Simulation summary

Q: What does DFT (r2SCAN) give for PbCdSn2Te4 (space group No. 10) (-1.6% uniaxial strain parallel to [001])?
A: The V/N is 32 Å³/atom.

Task: estimate the AM05 result for Mn3GaN (space group No. 221).
Answer: electronic DOS in a window of about ±0.2 eV centered on the Fermi energy 1.016 states/eV per atom, spin polarization near the Fermi level -39.17 % and highest spin moment of any atom 2.854 Bohr magnetons
In experiments on Mn3GaN (Pm-3m), the ordered moment is 2.34 μB (cubic, for Mn, 4.2 K).

Task: estimate the DFT (r2SCAN) result for NiCo2Ga3 (space group No. 123).
Answer: second-order elastic constant C33 210.0 GPa, second-order elastic constant C44 114.3 GPa, Poisson's ratio (Voigt–Reuss–Hill average) 0.334, longitudinal wave speed cL in a polycrystal 5.605 km s⁻¹, transverse wave speed cT in a polycrystalline solid 2.798 km s⁻¹ and Debye temperature (elastic) 412.1 K

Task: estimate the DD-RSH-CAM result for ZnGeN2 (space group No. 166).
Answer: calculated energy band gap 2.5 eV
In experiments on ZnGeN2 (orthorhombic, Pna21), the band gap is 3.3 eV.